1. Ga₂Ti₃N [P4₁32, no. 213]: SOGGA (remark: doubtful: it includes the strain energy of another functional's geometry) energy of formation -1.05 eV per atom
2. Pd₃Se₄ [C2/m, no. 12]: HSE (remark: doubtful: it includes the strain energy of another functional's geometry) energy of formation -0.32 eV per atom
3. Ga₂GeO₅ [Pnnm, no. 58]: PBEsol+D3(BJ) (remark: doubtful: it includes the strain energy of another functional's geometry) energy of formation -1.87 eV per atom
4. GaMnMg₂N₄ [Pmn2₁, no. 31]: PET-OMat-S (machine-learned potential) energy of formation -0.53 eV per atom
5. Al₂InSb₃ [Cc, no. 9]: r²SCAN+D3(BJ) energy of formation -0.22 eV per atom
6. AgW₇ [Cmmm, no. 65]: r²SCAN+SOC (remark: doubtful: it includes the strain energy of another functional's geometry) energy of formation 0.18 eV per atom
7. Mo₂STe₂Se [Pm, no. 6]: LDA (remark: doubtful: it includes the strain energy of another functional's geometry) energy of formation -0.55 eV per atom
8. Ag2Te2S [C2/m]: SG4 energy of formation 0.05 eV per atom
9. La5GdPtMg2 [Amm2]: GGA-PBEsol energy of formation -0.27 eV per atom
10. Pb₂BaC₂O₆F₂ [R3̄m, no. 166], 2D sheet, 1 ML: HSE (remark: doubtful: it includes the strain energy of another functional's geometry) energy of formation -2.01 eV per atom
11. TaSi₃Ge₄ [P4̄3m, no. 215]: BEEF-vdW energy of formation 0.43 eV per atom
12. Al₃NiPd₂Zr₃ [P6̄2m, no. 189]: HSE (remark: doubtful: it includes the strain energy of another functional's geometry) energy of formation -0.84 eV per atom